hafnium dioxide in Pca2_1, #29, H_i-O_i complex, charge -1, at a 3-fold site of O, C1 symmetry, local vibrational mode: the 3rd highest of 3, a bend or wag of H across its bond to O by DFT-r2SCAN => ν_harm(¹⁸O) − ν_harm(¹⁶O) for isotopic substitution of the defect O -1.5 1/cm
gallium(III) nitride, B_Ga-In_Ga complex, charge 0, C1 symmetry, local vibrational mode: the 2nd highest of 7 found about its light atoms by DFT-r2SCAN (remark: the defect has a further local mode, which wasn't calculated; may lie within the host's longitudinal optical band) => change in harmonic wavenumber when the defect's boron-11 atom is replaced by boron-10 13.9 1/cm
α-quartz germanium oxide, P_Ge-v_O complex, charge -1, C1 symmetry, local vibrational mode: the 3rd highest of 7, mostly of atoms other than the defect's P, in a phonon gap by DFT-r2SCAN (remark: its lab check passed, but had no case like this) => Δω_harm (¹⁶O → ¹⁸O at an O site 1.58 Å from the defect P) -16.0 1/cm
wurtzite ZnO in P63mc, Na on Zn's site next to S on O's site, charge +1, C1 symmetry, local vibrational mode: the highest of 3 found about its light atoms, mainly a stretch of O-S by DFT-r2SCAN (remark: its lab check passed, but had no case like this) => harmonic frequency shift Δω for ³⁴S relative to ³²S at the defect's sulfur site -5.2 1/cm, Δω_harm (¹⁶O → ¹⁸O at an O site 1.72 Å from the defect S) -22.8 1/cm
indium(III) phosphide, Mg_In-H_i complex, charge 0, C3v symmetry, local vibrational mode: the 8th highest of 8, 2-fold degenerate, in a phonon gap by DFT-r2SCAN (remark: its lab check passed, but had no case like this; the cell may be too small) => deuterium isotopic shift Δν in the harmonic approximation (D substituted for the defect H) -3.5 1/cm, harmonic H/D frequency ratio with the defect's H replaced by D 1.018, Δω_harm (²⁴Mg → ²⁶Mg at the defect Mg) -1.6 1/cm
θ-aluminium oxide, N_O-N_O complex, charge +2, at a 3-fold site of O, Ci symmetry, local vibrational mode: the only one, mainly a stretch of N-N by DFT-r2SCAN (remark: its lab check passed, but had no case like this) => change in harmonic vibrational wavenumber upon ¹⁵N labeling of both ¹⁴N atoms in the defect -50.8 1/cm
2H-MoS2 in P63/mmc, N on S's site next to P on S's site, 2H polytype, at the measured lattice, charge 0, C3v symmetry, local vibrational mode: the 2nd highest of 2 by DFT-r2SCAN (remark: the structure may be metastable in r2SCAN) => Δω_harm (¹⁴N → ¹⁵N at the defect N) -12.2 1/cm
gallium(III) arsenide, Se_As-Si_As complex, charge 0, Cs symmetry, local vibrational mode: the 2nd highest of 3 by DFT-r2SCAN => harmonic vibrational frequency shift on substituting ³⁰Si for the defect's ²⁸Si -10.7 1/cm
hafnon (hafnium orthosilicate), Si_Hf-Si_Hf complex, charge +3, C1 symmetry, local vibrational mode: the 2nd highest of 4 found about its light atoms, in a phonon gap by DFT-r2SCAN (remark: its lab check passed, but had no case like this; further local modes may be missing) => vibrational isotope shift Δν in the harmonic approximation with both Si atoms of the complex changed from ²⁸Si to ³⁰Si -5.0 1/cm
β-gallia in C2/m, #12, N_O-Zn_Ga complex, charge +2, at a 4-fold site of Ga and a 3-fold site of O, C1 symmetry, local vibrational mode: the only one, mainly a stretch of O-N by DFT-r2SCAN (remark: its lab check passed, but had no case like this) => Δω_harm (¹⁴N → ¹⁵N at the defect N) -24.3 1/cm, Δω_harm (¹⁶O → ¹⁸O at an O site 1.27 Å from the defect N) -32.6 1/cm
3C-SiC in F-43m, P on Si's site next to interstitial H, 3C polytype, charge 0, C3v symmetry, local vibrational mode: the 2nd highest of 4 found about its light atoms by DFT-r2SCAN (remark: the defect has a further local mode, which wasn't calculated) => deuterium isotopic shift Δν in the harmonic approximation (D substituted for the defect H) -346.6 1/cm, harmonic H/D frequency ratio with the defect's H replaced by D 1.333
hafnium zirconate in Pc, #7, Al_Zr-C_O complex, polar orthorhombic phase, Hf and Zr in alternate (001) planes, charge +3, at a 3-fold site of O, C1 symmetry, local vibrational mode: the highest of 3 by DFT-r2SCAN (remark: its lab check passed, but had no case like this) => harmonic isotopic shift Δν relative to ¹²C on ¹³C labeling of the defect's C atom -32.3 1/cm, Δω_harm (¹⁶O → ¹⁸O at an O site 1.29 Å from the defect C) -19.7 1/cm
c-indium sesquioxide, Zr_In-O_i complex, charge -1, C1 symmetry, local vibrational mode: the 2nd highest of 5 by DFT-r2SCAN (remark: its lab check passed, but had no case like this) => ν_harm(¹⁸O) − ν_harm(¹⁶O) for isotopic substitution of the defect O -4.2 1/cm
germanium, N_Ge-O_i complex, at the measured lattice, charge -1, C1 symmetry, local vibrational mode: the 3rd highest of 4 by DFT-r2SCAN => Δω_harm (¹⁴N → ¹⁵N at the defect N) -17.7 1/cm
zinc blende SiGe in F-43m, #216, v_Ge-O_i complex, an ordered alloy, charge 0, C2v symmetry, local vibrational mode: the 3rd highest of 5, mostly of atoms other than the defect's O by DFT-r2SCAN => ν_harm(¹⁸O) − ν_harm(¹⁶O) for isotopic substitution of the defect O -0.8 1/cm
Cu2O in Pn-3m, vacancy of Cu next to interstitial H, charge 0, C3v symmetry, local vibrational mode: the 4th highest of 5, mostly of atoms other than the defect's H, 2-fold degenerate, in a phonon gap by DFT-r2SCAN (remark: its lab check passed, but had no case like this; may depend on the cell's size and k-points) => deuterium isotopic shift Δν in the harmonic approximation (D substituted for the defect H) -7.5 1/cm, harmonic H/D frequency ratio with the defect's H replaced by D 1.016